| Compound | Symmetry | Case | Theory | Remark | γ_surf [J m-2] |
|---|---|---|---|---|---|
| monoclinic S4Se4TlV4 (001) surface | Cm | - | r²SCAN | - | 0.09 |
| monoclinic B2CoNi (101) surface | P21/m | nonmagnetic calculation | r²SCAN | - | 2.36 |
| tetragonal PZr3 (211) surface | P42/n | - | r²SCAN | - | 1.87 |
| tetragonal Al6Sc2Ti (103) surface | I41/amd | - | r²SCAN | - | 1.40 |
| tetragonal IrRuY2 (103) surface | P4/mmm | - | r²SCAN | - | 1.79 |
| MgHgAl | P-3m1 | (0001) surface | r²SCAN | - | 0.42 |
| monoclinic Cu3Ir8Li4Sb4Sc3Sn6Zr7 (100) surface | Cm | - | r²SCAN | may be polar | 1.50 |
| Th2Ta2C3 | C2/m | (001) surface | GGA-PBEsol | - | 1.37 |
| orthorhombic GeO4Si (101) surface | C2221 | - | GGA-PBEsol | may be polar | 1.80 |
| triclinic Bi12O28PdTa2W (1-10) surface | P1 | - | r²SCAN | may be polar | 0.62 |
| orthorhombic Ni4ScSi (130) surface | Cmmm | nonmagnetic calculation | r²SCAN | - | 2.21 |
| orthorhombic BN2SbSr3 (011) surface | Pnma | - | r2SCAN+rVV10 | perhaps lowered by a distortion | 0.76 |